Simulation summary

Q: What does DFT-r2SCAN give for an O atom (bonded to 2 In and 1 Ga; 2.79 Å from the defect) at interstitial H (charge -1; as H on metal; nearest metals Ga at 1.5 Å, In at 3.0 Å, Ga at 3.2 Å, Ga at 3.4 Å and Ga at 3.5 Å) in amorphous InGaZnO4 of low density (4.75 g/cm³) (remark: not checked against measurements; a learned potential made the glass; usually not the lowest form at this charge; without the cell's charged background, about 0.2 eV higher per unit of positive charge; with the core hole its sign may differ)?
A: The ΔEB(O 1s, initial state) with respect to the pristine-film O average is -0.14 eV and the initial-state O 1s core-level binding energy shift relative to the same atom in the defect-free structure is 0.22 eV.

Q: What does optB88-vdW//rev-vdW-DF2 give for the Ti(NH)Cl3* fragmentation step giving TiCl3* + NH* on a TiN(100) slab with an N/Ti mixed termination (remark: the same calculation in rev-vdW-DF2 missed its lab check)?
A: The ETS − EIS, with the adsorbed reactant as initial state is 2.49 eV.

Q: What does r2SCAN+rVV10 give for an inhibitor layer of butyltrihydroxysilane (bound by Si(nBu)(OH)3 → SiC4H11O3* + H*, opening a bond of the surface) on methyl-functionalized amorphous SiO2 (model of SiOCH) with 2.8 Si-CH3/nm² and 1.4 OH/nm² (1.45 nm² cell, 0.7 molecules per nm²) (remark: one patch of a glass that a learned potential made; the slab may have a lower form)?
A: The mean interatomic distance of the O-Si bonds to the surface is 1.62 Å, the mean Bader (QTAIM) charge of a molecule's largest adsorbed fragment is -0.83 e and the difference in cell dipole moment, inhibited minus uninhibited surface (positive if its positive end points outward) is 0.16 e Å.

Q: What does r2SCAN+rVV10 on rescaled rev-vdW-DF2 geometries give for interstitial fluorine just below the silicon-terminated (111) surface of CoSi2 (the most weakly bound atom of an adsorbed layer of 10.1 F atoms/nm² (5 per cell), with the others left on the surface, most stable site 2.58 to 5.16 Å deep) (remark: the same calculation in rev-vdW-DF2 missed its lab check on pure metals; the thin clean slab is slightly more stable with its upper planes slid)?
A: The ΔE relative to on-surface F is 3.64 eV.

Task: estimate the harmonic transition-state theory on RPBE//rev-vdW-DF2 result for surface decomposition of Al(C2H5)Cl2* to Al(C2H5)Cl* + Cl* on the Al termination of Al3Ti(110).
Answer: log10 of the forward rate constant in s⁻¹ at 200 °C 11.0, log10 of the forward rate constant in s⁻¹ at 300 °C 11.3, log10 of the forward rate constant in s⁻¹ at 400 °C 11.5, 300 °C reverse rate constant per site at unit coverages, log10(k/s⁻¹) 11.8 and log10 of the reactive uptake coefficient per gas-surface collision at T = 300 °C -0.1

Task: estimate the ωB97M-V//ωB97X-D3(BJ) result for the gas-phase dissociation SiCl3(NEt2)⁻ → SiCl3 + NEt2⁻ (remark: not checked against measurements).
Answer: E_diss at 0 K 3.73 eV

Q: What does ωB97X-D3(BJ) give for the transition state in the vapor-phase reaction of SiCl3(CH2CH2CH3) and Si(NH2)(OSiH3)3 (product Si(OSiH3)3(NHSiCl2(CH2CH2CH3)), byproduct HCl) (singlet path; second reactant: a molecular model of an amino group on oxide; surface modeled: silicon oxynitride)?
A: The imaginary frequency magnitude is 77 cm⁻¹, the additional inter-reactant Cl–Si bond distance is 3.05 Å, the Mayer bond order (MBO) of the additional Cl–Si bond linking the reactants is 0.18 and the q_Hirshfeld (first reactant fragment) is -0.15 e.

Q: What does DFT-PBEsol give for orthorhombic Nb4V2Si5 in Ibam (r2SCAN structure, axes c < a < b)?
A: The vF (Fermi-surface average) is 2.70 ×10⁵ m/s.

Task: estimate the r2SCAN+rVV10 result for the reaction Si-O + HF → Si-F + H-O of one molecule with one Si-O bond in organosilicate glass (SiCOH) with CH3/Si = 1 (Si22C22O33H66 model) (at one 1.63 Å bond picked as typical, with the attacked Si bonded to 3 O and 1 C, and the leaving O to 2 Si at an angle of 148° to the bond, at the transition state) (remark: the glass is a bond-switching model; a higher saddle may lie on the way).
Answer: net atomic charge on the attacked Si (Bader) 3.14 e, net Bader charge on the departing O -1.56 e, QTAIM charge of the molecule's F atom -0.82 e and partial charge (Bader) on the transferred H 0.69 e

Q: What does optB88-vdW//rev-vdW-DF2 give for the reaction cyclo[C(CH2CH3)CH2CH2CHCH]* → EtCpH* + H* on Ni/Si-terminated NiSi(010) (axes b < a < c) (EtCpH: 1-ethylcyclopentadiene) (remark: the same calculation in rev-vdW-DF2 missed its lab check)?
A: The ETS − EIS, with the adsorbed reactant as initial state is 0.57 eV.

Task: estimate the CCSD(T)//ωB97X-D3(BJ) result for the gas-phase dissociative ionization e⁻ + GeMe(OMe) → GeMe + OCH3⁺ (rearranged) + 2 e⁻ (remark: not checked against measurements).
Answer: reaction threshold energy from thermochemistry at 0 K 11.09 eV

Q: What does B2GP-PLYP-D3(BJ)//ωB97X-D3(BJ) give for the gas-phase ion-pair formation e⁻ + SiI(NMe2)2 → Si(NMe2)2⁺ + I⁻ + e⁻ (remark: not checked against measurements)?
A: The reaction threshold energy from thermochemistry at 0 K is 6.01 eV.

Q: What does ωB97M-V//r2SCAN+rVV10 give for the reaction O-H* + Ru(tmm)(CO)3 → O-Ru(CO)3(tmm·H)* (Ru(tmm)(CO)3 = tricarbonyl(trimethylenemethane)ruthenium) at a full inhibitor layer of 3-hexyne (bound by hexyne + H* → C6H11*; 2.7 per nm²), less one molecule per cell, on amorphous TiO2 film surface with an areal OH density of 4.1/nm² (1.46 nm² cell) (remark: not checked against measurements; one patch of a glass that a learned potential made)?
A: The energy of the adsorbed products relative to the separated reactants is -0.84 eV.

Task: estimate the r2SCAN+rVV10 result for one Re atom on free-standing monolayer h-BN with a single B vacancy whose 3 rim atoms are replaced by O (where it lands) (remark: this method missed its lab check).
Answer: vertical distance from the sheet midplane 2.63 Å

Q: What does ωB97M-V//ωB97X-D3(BJ) give for dissociative ionization of gaseous CoCl3 into CoCl2 + Cl⁺ + 2 e⁻ by electron impact (remark: not checked against measurements)?
A: The reaction threshold energy from thermochemistry at 0 K is 14.59 eV.

Task: estimate the r2SCAN+rVV10 result for TiO2:Ga (rutile, 2 Ga_Ti + 1 V_O in 8 f.u.) (lowest arrangement found, (101) film clamped to the lattice of RuO2, space group P1) (remark: not checked against measurements; for one orientation of the dopants).
Answer: oxygen character of the valence-band-edge states 0.99, normalized projection of the CBM onto Ti atoms 0.87, normalized projection of the CBM onto O atoms 0.07 and normalized projection of the CBM onto Ga atoms 0.05